compound, symmetry, system, method, remark, result
TaNb2Rh3, P4/mmm, -, r2SCAN meta-GGA, -, lattice constant a 2.855 Å; lattice constant c 11.50 Å
ZnCs2Cl3F2, Amm2, -, WC, -, density of states within about 0.4 eV of the Fermi level 1.145 states/eV per atom
ordered Cd0.6Zn0.4S, R3m, "phosphorus replacing sulfur (site 5 of 5), dopant: P, 5%", HSE06 hybrid DFT, doubtful, net spin moment of the cell 0.000 μB; largest spin moment on one atom 0.001 μB
rutile-type silicon dioxide, -, "zinc replacing silicon, 1 in every 8 substituted", r²SCAN+D3(BJ)-ATM, -, substitution energy 8.32 eV
BaHfAu2Ga2, P-6m2, "(11-20) surface, 8.9 Å film", vdW-DF3-opt1, -, work function 3.72 eV
TaSn3S8, P2/m, "Cl substituting for S (site 1 of 4), 1 in 16", rVV10, -, substitution energy -0.55 eV
Y8CP3S4, R-3m, "neutral missing sulfur atom (site 1 of 2), 32-atom simulation cell", r2SCAN meta-GGA, -, density of states within about 0.4 eV of the Fermi level 0.335 states/eV per atom
Nb3Ta4(0001) surface, R-3m, 19.8 Å thin film, r²SCAN+SOC, -, density of states within about 0.2 eV of the Fermi level 1.234 states/eV per atom
Ti8C3N2, C2/m, "(110) surface, 5.1 Å film", GAM, -, work function 3.40 eV
Ga3PtMg3Ge2(10-10) surface, P-62m, 17.5 Å thin film, r2SCAN meta-GGA, -, work function 3.88 eV
SrCaO2, P4/mmm, "(110) surface, 7.4 Å film", DFT-LDA, -, electron affinity 0.36 eV
BaSnZnSb2, Cc, "neutral Sn-on-Zn antisite, 30-atom cell", r²SCAN+SOC, -, density of states within about 0.4 eV of the Fermi level 0.215 states/eV per atom